Calculated properties

| formula | symmetry | functional | ε′(633 nm) | imaginary part of the dielectric function at 633 nm |
|---|---|---|---|---|
| LiEuH3 | Pm-3m | r2SCAN | 4.8 | 2.6 |
| ordered W$_{0.5}$Mo$_{0.5}$Cr$_2$ | F-43m | r2SCAN | 9.3 | 42 |
| Mg8RuIn2 | Immm | r2SCAN | -4.6 | 29 |
| Ti2Co4Al3 | P-3m1 | r2SCAN | 19 | 18 |
| BaIrN | P4$_2$/mmc | r2SCAN | -1.6 | 4.7 |
| Sr$_2$AgIn$_2$ | C2/m | r2SCAN | -5.0 | 14 |
| LaAu$_4$In$_2$ | I4/mmm | r2SCAN | -11 | 29 |
| Cu6Au8Ga | R-3 | r2SCAN | -13 | 7.4 |